Calculations on Ru11Rh (space group Amm2, no. 38) (+1.2% biaxial strain parallel to (010)) with GFN1-xTB (tight binding) yield a strain energy of 5.643 meV per atom and an average in-plane stress (tensile positive) of 5.122 GPa. Calculations on WMoN2 (space group P3m1, no. 156) (+1% biaxial strain parallel to (0001)) with GGA-PBEsol yield an atomic volume of 10.1 Å3/atom. With GGA-PBE, we obtain for CrNiTe2 (space group P-3m1) a magnetization M of 0.66 μB/atom. Calculations on LuScTa2O8 (space group P2) with LDA yield a calculated min. direct gap of 4.030 eV.